Simulation summary

crystal & space group & case & functional & electron effective mass [electron masses] \\
\hline
BN & Fmm2 & +1.2% uniaxial strain along [100] & rev-vdW-DF2 & 0.48 \\
ordered Ga0.5Al0.5N & P3m1 & -1.5% biaxial strain in the (0001) plane & DFT-PBEsol & 0.25 \\